DFT results

| compound | symmetry | functional | remark | result |
|---|---|---|---|---|
| K2Fe2Cl7 | C2/m | r²SCAN+U+rVV10 | - | heat of formation -1.48 eV/atom |
| trigonal Na8Rb3Cs | P3m1 | r2SCAN | - | worst-axis resistivity scaling figure of merit ρ0 × λ 36.5 ×10⁻¹⁶ Ω m² |
| tetragonal Pt6FeV | P4/mmm | r2SCAN | - | absolute local spin moment on V including SOC 1.51 μ_B; absolute local spin moment on Fe including SOC 3.59 μ_B; net spin magnetisation including spin-orbit coupling 6.26 μB per formula unit |
| monoclinic TbSmNa2Se4 | P2/m | r²SCAN+rVV10 | - | average Na Bader charge 0.86 e; average Sm Bader charge 1.87 e; average Tb Bader charge 1.89 e; average Se Bader charge -1.37 e |
| Zr6RuCl15 | Im-3m | r²SCAN+rVV10 | - | electric field gradient Vzz at Zr -6.01 ×10²¹ V/m²; EFG asymmetry parameter η at the Zr site 0.00; magnitude of e²qQ/h at the Zr site 25.6 MHz; frequency of the uppermost Zr NQR line 7.68 MHz; electric field gradient Vzz at Ru 0.00 ×10²¹ V/m² |
| tetragonal Ir2Mg2SrB | P4/mmm | r2SCAN | - | plasma energy 3.77 eV; vF,rms 4.44 ×10⁵ m/s; figure of merit ρ0λ 18.2 ×10⁻¹⁶ Ω m²; lowest plasma frequency ωp 3.67 eV; ωp,max 3.98 eV; product of resistivity and electron mean free path along the most favourable axis 17.8 ×10⁻¹⁶ Ω m² |
| tetragonal silver orthophosphate (Ag3PO4) | I-42m | r2SCAN | - | minimum P–O interatomic distance 1.55 angstrom; minimum Ag–O interatomic distance 2.34 angstrom |
| monoclinic C6H4BO2Br | C2/c | r²SCAN+rVV10 | - | mean Bader atomic volume of carbon 10.1 Å3; mean Bader atomic volume of hydrogen 6.5 Å3; mean Bader atomic volume of boron 2.6 Å3; mean Bader atomic volume of oxygen 16.5 Å3; mean Bader atomic volume of bromine 37.9 Å3 |
| cubic ordered Ba0.5Ca0.5Rh2 | F-43m | HSE06 | - | calculated Eg 0.00 eV |
| Cs3LiCr2Cl9 | C2/m | r²SCAN+U+rVV10 | - | minimum Cr–Cl interatomic distance 2.35 angstrom; minimum Li–Cl interatomic distance 2.54 angstrom; minimum Cs–Cl interatomic distance 3.49 angstrom |
| Zr6RuBi2 | P-62m | r2SCAN | - | interband ε2 at 0.5 eV 63; interband ε2 at 0.75 eV 41; interband ε2 at 1 eV 32; interband ε2 at 1.25 eV 30; interband ε2 at 1.5 eV 25; interband ε2 at 2 eV 21 |
| Fe3Rh3Si2 | R3m | r2SCAN | - | plasma energy 4.42 eV; vF,rms 3.94 ×10⁵ m/s; figure of merit ρ0λ 16.5 ×10⁻¹⁶ Ω m²; lowest plasma frequency ωp 4.10 eV; ωp,max 4.56 eV; product of resistivity and electron mean free path along the most favourable axis 15.1 ×10⁻¹⁶ Ω m² |
| hexagonal Th2YB6C3 | P6/mmm | r2SCAN | - | average Y Bader charge 1.67 e; average Th Bader charge 2.08 e; average B Bader charge 0.27 e; average C Bader charge -2.48 e |
| monoclinic Cr5KTe6Se2 | C2/m | r²SCAN+rVV10 | - | bandgap calculated with spin–orbit coupling (SOC) 0.00 eV |
| monoclinic ordered PuI0.5Br1.5 | C2/m | r²SCAN+rVV10 | - | minimum Pu–Br interatomic distance 2.94 angstrom; minimum Pu–I interatomic distance 3.12 angstrom |
| rhombohedral ordered Ba0.5Ca0.5Se | R3m | r²SCAN+rVV10 | - | E_hull 101 meV atom⁻¹; E_coh 4.73 eV/atom; mass density 4.56 g/cm3 |
| YNiIr | Imma | r2SCAN | metallic, and in good metals electrons carry most of the heat | Pugh's ductility index (B/G) 2.63; compressional wave velocity 4.75 km/s; S-wave velocity VS 2.38 km/s; mean sound velocity vm 2.67 km/s; Debye temperature 313 K; minimal lattice thermal conductivity (k_min) 0.82 W m⁻¹ K⁻¹ |
| orthorhombic potassium tetrafluoroindate (KInF4) | Pnma | r2SCAN | - | V/N 16.9 Å³ per atom |
| tetragonal Al2Ir2Mn3Ti | P-4m2 | r2SCAN | - | Ti 3d electron count per atom (filled states) 2.9; DOS-weighted average of E − EF over occupied Ti 3d states -2.59 eV; Mn 3d electron count per atom (filled states) 5.6; DOS-weighted average of E − EF over occupied Mn 3d states -3.19 eV; Ir 5d electron count per atom (filled states) 8.1; DOS-weighted average of E − EF over occupied Ir 5d states -3.51 eV |
| Zn2Al5 | C2/c | r2SCAN | - | interband ε2 at 0.5 eV 110; interband ε2 at 0.75 eV 46; interband ε2 at 1 eV 37; interband ε2 at 1.25 eV 56; interband ε2 at 1.5 eV 71; interband ε2 at 2 eV 30 |
| PbTcO4 | P21/c | r2SCAN | - | O 2p electron count per atom (filled states) 4.8; DOS-weighted average of E − EF over occupied O 2p states -4.81 eV |
| monoclinic ThCeRb2S4 | P2/m | r²SCAN+rVV10 | - | average Rb Bader charge 0.78 e; average Ce Bader charge 1.77 e; average Th Bader charge 2.22 e; average S Bader charge -1.39 e |
| Ag5Cl2F3 | C2/m | r²SCAN shifted to the HSE06 gap | - | calculated absorption onset energy minus bandgap 1.00 eV; photon energy hν at the 10 per micron onset of direct absorption 3.91 eV; direct optical absorption coefficient α at λ = 589 nm 0.18 per μm; ideal solar cell efficiency η (thickness L = 0.5 μm, direct absorption) 9.0 % |
| CaPdGa | Pbcm | r2SCAN | - | Pd 4d electron count per atom (filled states) 9.4; DOS-weighted average of E − EF over occupied Pd 4d states -3.44 eV; Ga 4s electron count per atom (filled states) 1.3; DOS-weighted average of E − EF over occupied Ga 4s states -6.56 eV; Ga 4p electron count per atom (filled states) 2.6; DOS-weighted average of E − EF over occupied Ga 4p states -2.76 eV |
| monoclinic BiRbP4O12 | C2/c | r2SCAN | - | average Rb Bader charge 0.91 e; average Bi Bader charge 2.26 e; average P Bader charge 3.87 e; average O Bader charge -1.56 e |
| tetragonal GaZn3Pt4Ba2 | P-4m2 | r2SCAN | - | plasma energy 4.02 eV; vF,rms 5.46 ×10⁵ m/s; figure of merit ρ0λ 18.0 ×10⁻¹⁶ Ω m²; lowest plasma frequency ωp 2.66 eV; ωp,max 4.55 eV; product of resistivity and electron mean free path along the most favourable axis 14.1 ×10⁻¹⁶ Ω m² |
| rhombohedral ordered Ba0.8Ca0.2Se | R-3m | r²SCAN+rVV10 | - | effective mass of holes in the a–b plane 1.2 m_0; hole effective mass along the c axis 1.3 m_0 |
| triclinic TlHS4 | P-1 | r²SCAN+rVV10 | - | in-plane electron effective mass 0.87 m_0; electron DOS effective mass 0.92 m_0; CB effective density of states at room temperature 2.2e+19 cm^-3; energy separation between the two lowest conduction bands 0.84 eV; mh 1.6 m_0; effective hole mass in the layer plane 1.7 m_0 |
| cubic Ga2Co3MnV2 | Pn-3m | r2SCAN | - | real permittivity ε′ at 633 nm 23; ε″(633 nm) 25 |
| triclinic CsSbO5H4 | P-1 | r2SCAN | - | dE_g/dP 83.5 meV/GPa; calculated volume deformation potential of the band gap aV -2.11 eV; calculated derivative of the smallest direct gap with respect to ln V -1.82 eV; hydrostatic bulk modulus 25.3 GPa |
| orthorhombic Bi3Sr2BaNa3 | Amm2 | r²SCAN+rVV10 | - | magnitude of e²qQ/h at the Sr site 31.5 MHz; frequency of the uppermost Sr NQR line 5.25 MHz |
| Ba3Mo2O9 | R-3c | r2SCAN | - | shear modulus μ 27.0 GPa; Young's modulus 72.6 GPa; negative ratio of transverse to axial strain 0.34; mass density 6.02 g/cm3; hydrostatic bulk modulus 75.5 GPa; universal anisotropy index A^U 3.7 |